DFT results

Q: What does DFT (LDA) give for a (11-20) film of RuCu (about 8 Å thick, with Co for the outermost Ru)?
A: The density of electronic states g(E) within roughly 0.2 eV on either side of the Fermi level is 1.349 states/eV per atom, the spin polarization near EF is -10.00 % and the maximum site-projected spin moment is 1.455 μ_B.

Q: What does DFT-PBEsol give for trigonal SnInAg₃AuNi₆ (P3m1, no. 156)?
A: The formation energy from the elements is 0.1 eV/atom.